First-principles data

When a vacancy of Sb next to interstitial H in zinc-blende GaSb [F-43m] (charge 0, atom: Ga with 3 Sb at 2.61 Å, 3.1 Å from the defect) is calculated with r²SCAN ΔSCF (remark: such values missed their lab check, which had only other elements; one k-point can split like atoms by about 0.3 eV), the Ga 2p initial-state CLS vs. defect-free bulk is 0.48 eV.